FePd2Ni5 (I4/mmm)
functional: EAM (force field)
elastic constant C44: 87.18 GPa
Poisson's ratio (Hill average): 0.340
longitudinal speed of sound in a polycrystal: 4.761 km/s
transverse speed of sound in a polycrystal: 2.344 km/s
elastic Debye temperature: 341.2 K

trigonal Cd2Mg4Se3Te3 (P3m1, no. 156)
functional: PET-OMat-S (machine-learned potential)
elastic constant C44: 12.03 GPa
Poisson's ratio (Hill average): 0.340
longitudinal speed of sound in a polycrystal: 3.711 km/s
transverse speed of sound in a polycrystal: 1.827 km/s
elastic Debye temperature: 193.6 K

tetragonal RhPdNi2Ge2 (P4mm, no. 99)
functional: MACE-MPA-0 (machine-learned potential)
elastic constant C44: 46.17 GPa
Poisson's ratio (Hill average): 0.373

tetragonal MnCo8 (I4/mmm, no. 139)
functional: SevenNet-l3i5 (machine-learned potential)
elastic constant C44: 134.9 GPa
Poisson's ratio (Hill average): 0.137
longitudinal speed of sound in a polycrystal: 4.468 km/s
transverse speed of sound in a polycrystal: 2.897 km/s
elastic Debye temperature: 427.0 K

rhombohedral CsNa2As (R3m, no. 160)
functional: SevenNet-0 (machine-learned potential)
elastic constant C44: 5.22 GPa
Poisson's ratio (Hill average): 0.234
longitudinal speed of sound in a polycrystal: 2.791 km/s
transverse speed of sound in a polycrystal: 1.643 km/s
elastic Debye temperature: 161.1 K

tetragonal MnWB (P4/mbm, no. 127)
functional: HISS
remark: doubtful
elastic constant C44: 97.12 GPa
largest spin moment on one atom: 4.161 μB
Poisson's ratio (Hill average): 0.201
longitudinal speed of sound in a polycrystal: 5.895 km/s
transverse speed of sound in a polycrystal: 3.605 km/s
elastic Debye temperature: 513.6 K

tetragonal Ta3Co2 (I4/mmm, no. 139)
functional: MACE-MPA-0 (machine-learned potential)
elastic constant C44: 72.03 GPa
Poisson's ratio (Hill average): 0.345
longitudinal speed of sound in a polycrystal: 4.482 km/s
transverse speed of sound in a polycrystal: 2.181 km/s
elastic Debye temperature: 295.1 K

cubic CrIn12 (Im-3, no. 204)
functional: r²SCAN
remark: not the ground state
elastic constant C44: 9.56 GPa
largest spin moment on one atom: 4.085 μB
Poisson's ratio (Hill average): 0.394
longitudinal speed of sound in a polycrystal: 2.790 km/s
transverse speed of sound in a polycrystal: 1.166 km/s
elastic Debye temperature: 134.3 K

MgBeZn2Se4 (I-42m)
functional: MACE-MPA-0 (machine-learned potential)
elastic constant C44: 37.46 GPa
Poisson's ratio (Hill average): 0.299
longitudinal speed of sound in a polycrystal: 4.644 km/s
transverse speed of sound in a polycrystal: 2.488 km/s
elastic Debye temperature: 291.9 K

tetragonal Pd9InSn2 (P4/mmm, no. 123)
functional: PET-OMat-S (machine-learned potential)
elastic constant C44: 67.82 GPa
Poisson's ratio (Hill average): 0.345
longitudinal speed of sound in a polycrystal: 4.352 km/s
transverse speed of sound in a polycrystal: 2.115 km/s
elastic Debye temperature: 278.1 K

tetragonal La2Rh4FeSb3 (P-4m2, no. 115)
functional: PET-OMat-S (machine-learned potential)
elastic constant C44: 44.23 GPa
Poisson's ratio (Hill average): 0.354
longitudinal speed of sound in a polycrystal: 4.397 km/s
transverse speed of sound in a polycrystal: 2.089 km/s
elastic Debye temperature: 253.7 K

trigonal BaYZn2Ga2 (P-3m1, no. 164)
functional: SevenNet-l3i5 (machine-learned potential)
elastic constant C44: 11.38 GPa
Poisson's ratio (Hill average): 0.336
longitudinal speed of sound in a polycrystal: 3.431 km/s
transverse speed of sound in a polycrystal: 1.706 km/s
elastic Debye temperature: 195.8 K

tetragonal MgPd5AlGa (I4mm, no. 107)
functional: PET-OMat-S (machine-learned potential)
elastic constant C44: 71.37 GPa
Poisson's ratio (Hill average): 0.331
longitudinal speed of sound in a polycrystal: 4.701 km/s
transverse speed of sound in a polycrystal: 2.361 km/s
elastic Debye temperature: 318.5 K

rhombohedral Mn2Ti3GaS8 (R-3m, no. 166), on the lattice of Mn2Cr3GaS8
functional: MACE-MPA-0 (machine-learned potential)
elastic constant C44: 28.34 GPa
Poisson's ratio (Hill average): 0.338
longitudinal speed of sound in a polycrystal: 6.002 km/s
transverse speed of sound in a polycrystal: 2.967 km/s
elastic Debye temperature: 371.1 K

V3MoC4 (P4/mmm)
functional: r²SCAN
elastic constant C44: 190.6 GPa
Poisson's ratio (Hill average): 0.229
longitudinal speed of sound in a polycrystal: 9.633 km/s
transverse speed of sound in a polycrystal: 5.711 km/s
elastic Debye temperature: 894.9 K

tetragonal Co2VSi2 (I4/mmm, no. 139), on the lattice of Co2ZrSi2
functional: PET-OMat-S (machine-learned potential)
elastic constant C44: 33.41 GPa
Poisson's ratio (Hill average): 0.315
longitudinal speed of sound in a polycrystal: 5.771 km/s
transverse speed of sound in a polycrystal: 3.001 km/s
elastic Debye temperature: 419.2 K